Calculated properties

| formula | symmetry | system | theory | remark | ²⁹Si isotropic hyperfine coupling constant [MHz] | ²⁹Si anisotropic hyperfine parameter b (with A∥ = a + 2b) [MHz] |
|---|---|---|---|---|---|---|
| Si | - | hydrogen interstitial paired with a substitutional zinc atom (Hᵢ–Zn_Si), charge 0, spin 1/2, about C1 symmetry, nucleus: Si with 3 Si at 2.32 to 2.36 Å and 1 Zn at 2.37 Å, 4.0 Å from the atom with the most spin | r2SCAN on HSE06 geometries | probably depends on the cell's size; the isotropic part lacks core polarization | -33.7 | -14.5 |
| 4H-SiC | - | silicon-site indium (In_Si), 4H polytype, charge 0, spin 1/2, on the hexagonal site of Si, about C1 symmetry, nucleus: Si with 4 C at 1.85 to 1.89 Å, 1.85 Å from the atom with the most spin | DFT-HSE06 | the isotropic part lacks core polarization | 19.6 | 0.24 |
| zircon-type ZrSiO₄ | - | vacant zirconium site (Vac_Zr), charge -3, spin 1/2, about Cs symmetry, nucleus: Si with 4 O at 1.58 to 1.66 Å, 3.24 Å from the atom with the most spin | PBEsol on HSE06 geometries | this charge is never the stable one; the state is in doubt; the isotropic part lacks core polarization | 4.28 | -0.17 |
| alpha-quartz SiO₂ | P3₂21 | hydrogen interstitial paired with oxygen-site fluorine (Hᵢ–F_O), charge -1, spin 1/2, about C1 symmetry, nucleus: Si with 1 H at 1.63 Å, 3 O at 1.67 to 1.71 Å, 1 F at 1.68 Å and 1 Si at 2.58 Å, 2.58 Å from the atom with the most spin | DD-PBE0 on HSE06 geometries | this charge is never the stable one; the isotropic part lacks core polarization | 30.0 | -9.02 |
| β-Si₃N₄ | - | silicon-site chromium (Cr_Si), charge -1, spin 3/2, about Cs symmetry, nucleus: Si with 4 N at 1.66 to 1.74 Å, 2.97 Å from the atom with the most spin, mean of 2 alike | PBEsol on HSE06 geometries | the isotropic part lacks core polarization | -9.00 | 0.55 |
| zinc blende Si₀.₅Ge₀.₅ | - | germanium self-interstitial (Geᵢ), an ordered alloy, charge +1, spin 1/2, about Cs symmetry, nucleus: Si with 4 Ge at 2.40 to 2.41 Å, 4.62 Å from the atom with the most spin | r2SCAN on HSE06 geometries | this charge is never the stable one; the isotropic part lacks core polarization | -72.9 | -3.19 |
| sinoite (Si₂N₂O) | - | silicon-site antimony (Sb_Si), charge 0, spin 1/2, about C1 symmetry, nucleus: Si with 1 O at 1.60 Å and 3 N at 1.69 to 1.75 Å, 3.07 Å from the atom with the most spin | r2SCAN on HSE06 geometries | the isotropic part lacks core polarization | 7.10 | -1.38 |